Formula; Symmetry; System; Method; Result
D022 titanium trialuminide; -; under uniaxial strain of +1.6% in the [001] direction; DFT-PBEsol; "resistivity times mean free path, ρλ (in the basal plane) 14.03 10⁻¹⁶ Ω m²; resistivity times mean free path, ρλ (along c) 15.74 10⁻¹⁶ Ω m²; energy relative to the unstrained cell 2.547 meV/atom; uniaxial stress, positive in tension 3.420 GPa"
EuGe2-type calcium disilicide; -; -; DFT (r2SCAN); "resistivity times mean free path, ρλ (in the basal plane) 33.05 10⁻¹⁶ Ω m²; resistivity times mean free path, ρλ (along c) 58.53 10⁻¹⁶ Ω m²; energy relative to the R-3m structure 17.82 meV/atom"
RuTaCN; P3m1, trigonal; -; r²SCAN+D3(BJ); "resistivity times mean free path, ρλ (in the basal plane) 15.96 10⁻¹⁶ Ω m²; resistivity times mean free path, ρλ (along c) 7.289 10⁻¹⁶ Ω m²"
Cu3Au-type Ir3Hf; -; biaxial ε∥ = +2.4%, (001) plane; DFT (r2SCAN); "resistivity times mean free path, ρλ (in the basal plane) 8.863 10⁻¹⁶ Ω m²; resistivity times mean free path, ρλ (along c) 7.599 10⁻¹⁶ Ω m²; energy relative to the unstrained cell 23.69 meV/atom; mean in-plane stress, positive in tension 9.948 GPa"
MoP; P-6m2; -; DFT-PBE; "resistivity times mean free path, ρλ (in the basal plane) 12.76 10⁻¹⁶ Ω m²; resistivity times mean free path, ρλ (along c) 9.113 10⁻¹⁶ Ω m²"
AlB2-type yttrium diboride; -; biaxial ε∥ = -3.6%, (0001) plane; DFT-PBEsol; "resistivity times mean free path, ρλ (in the basal plane) 8.452 10⁻¹⁶ Ω m²; resistivity times mean free path, ρλ (along c) 13.69 10⁻¹⁶ Ω m²; energy relative to the unstrained cell 39.34 meV/atom; mean in-plane stress, positive in tension -15.07 GPa"
aluminium (Al); -; biaxial ε∥ = -1.5%, (001) plane; PBE+D4; "resistivity times mean free path, ρλ (in the basal plane) 5.236 10⁻¹⁶ Ω m²; resistivity times mean free path, ρλ (along c) 4.933 10⁻¹⁶ Ω m²"
wolfram (W); -; biaxial ε∥ = +1%, (111) plane; DFT-PBEsol; "resistivity times mean free path, ρλ (in the basal plane) 8.272 10⁻¹⁶ Ω m²; resistivity times mean free path, ρλ (along c) 8.073 10⁻¹⁶ Ω m²; energy relative to the unstrained cell 5.300 meV/atom; mean in-plane stress, positive in tension 5.365 GPa"
δ-titanium(II) hydride; -; +2% biaxial strain in (001), no Poisson relaxation; DFT (r2SCAN); "resistivity times mean free path, ρλ (in the basal plane) 12.00 10⁻¹⁶ Ω m²; resistivity times mean free path, ρλ (along c) 13.91 10⁻¹⁶ Ω m²; energy relative to the unstrained cell 4.599 meV/atom; mean in-plane stress, positive in tension 5.089 GPa"
beta-cobalt monoaluminide; -; +1.6% biaxial strain in (001), no Poisson relaxation; DFT (r2SCAN); "resistivity times mean free path, ρλ (in the basal plane) 18.34 10⁻¹⁶ Ω m²; resistivity times mean free path, ρλ (along c) 21.64 10⁻¹⁶ Ω m²; energy relative to the unstrained cell 8.189 meV/atom; mean in-plane stress, positive in tension 6.967 GPa"
CdTi2; I4/mmm, tetragonal; biaxial ε∥ = +1.6%, (001) plane; DFT-PBEsol; "resistivity times mean free path, ρλ (in the basal plane) 14.75 10⁻¹⁶ Ω m²; resistivity times mean free path, ρλ (along c) 21.99 10⁻¹⁶ Ω m²; energy relative to the unstrained cell 4.270 meV/atom; mean in-plane stress, positive in tension 2.219 GPa"
In; I4/mmm; -; DFT-PBEsol; "resistivity times mean free path, ρλ (in the basal plane) 6.670 10⁻¹⁶ Ω m²; resistivity times mean free path, ρλ (along c) 7.492 10⁻¹⁶ Ω m²"
tetragonal CsO2; I4/mmm; -; DFT-PBEsol; "resistivity times mean free path, ρλ (in the basal plane) 22.67 10⁻¹⁶ Ω m²; resistivity times mean free path, ρλ (along c) 7.980 10⁻¹⁶ Ω m²"
Lu; P63/mmc; -; DFT (r2SCAN); "resistivity times mean free path, ρλ (in the basal plane) 15.36 10⁻¹⁶ Ω m²; resistivity times mean free path, ρλ (along c) 6.015 10⁻¹⁶ Ω m²"
AgTi2; I4/mmm, tetragonal; biaxial ε∥ = -1.5%, (001) plane; DFT (r2SCAN); "resistivity times mean free path, ρλ (in the basal plane) 15.65 10⁻¹⁶ Ω m²; resistivity times mean free path, ρλ (along c) 10.61 10⁻¹⁶ Ω m²; energy relative to the unstrained cell 2.751 meV/atom; mean in-plane stress, positive in tension -1.269 GPa"
B2 ZnAu; -; +1.6% biaxial strain in (001), no Poisson relaxation; DFT-PBEsol; "resistivity times mean free path, ρλ (in the basal plane) 8.289 10⁻¹⁶ Ω m²; resistivity times mean free path, ρλ (along c) 8.210 10⁻¹⁶ Ω m²; energy relative to the unstrained cell 6.264 meV/atom; mean in-plane stress, positive in tension 4.138 GPa"
PtIr; P-6m2, hexagonal; -; DFT-PBEsol; "resistivity times mean free path, ρλ (in the basal plane) 5.123 10⁻¹⁶ Ω m²; resistivity times mean free path, ρλ (along c) 3.808 10⁻¹⁶ Ω m²"
CsCl-type ZnY; -; under uniaxial strain of +3% in the [001] direction; DFT (r2SCAN); "resistivity times mean free path, ρλ (in the basal plane) 12.81 10⁻¹⁶ Ω m²; resistivity times mean free path, ρλ (along c) 10.71 10⁻¹⁶ Ω m²; energy relative to the unstrained cell 3.624 meV/atom; uniaxial stress, positive in tension 1.742 GPa"
NiAs-type CuSn; -; under uniaxial strain of +2% in the [0001] direction; DFT-PBEsol; "resistivity times mean free path, ρλ (in the basal plane) 8.470 10⁻¹⁶ Ω m²; resistivity times mean free path, ρλ (along c) 10.16 10⁻¹⁶ Ω m²; energy relative to the unstrained cell 2.954 meV/atom; uniaxial stress, positive in tension 2.478 GPa"
bcc elemental rubidium; -; +2.4% biaxial strain in (111), no Poisson relaxation; DFT-PBEsol; "resistivity times mean free path, ρλ (in the basal plane) 25.64 10⁻¹⁶ Ω m²; resistivity times mean free path, ρλ (along c) 25.79 10⁻¹⁶ Ω m²; energy relative to the unstrained cell 2.041 meV/atom; mean in-plane stress, positive in tension 0.153 GPa"
Os; P63/mmc; -; DFT-PBEsol; "resistivity times mean free path, ρλ (in the basal plane) 6.388 10⁻¹⁶ Ω m²; resistivity times mean free path, ρλ (along c) 4.314 10⁻¹⁶ Ω m²"
Zr2Ag; I4/mmm; -; DFT (r2SCAN); "resistivity times mean free path, ρλ (in the basal plane) 17.83 10⁻¹⁶ Ω m²; resistivity times mean free path, ρλ (along c) 15.87 10⁻¹⁶ Ω m²"
body-centered cubic elemental lithium; -; biaxial ε∥ = +1.6%, (001) plane; WC; "resistivity times mean free path, ρλ (in the basal plane) 9.389 10⁻¹⁶ Ω m²; resistivity times mean free path, ρλ (along c) 9.262 10⁻¹⁶ Ω m²"
AgLi; P-6m2, hexagonal; -; DFT (r2SCAN); "resistivity times mean free path, ρλ (in the basal plane) 8.732 10⁻¹⁶ Ω m²; resistivity times mean free path, ρλ (along c) 10.80 10⁻¹⁶ Ω m²"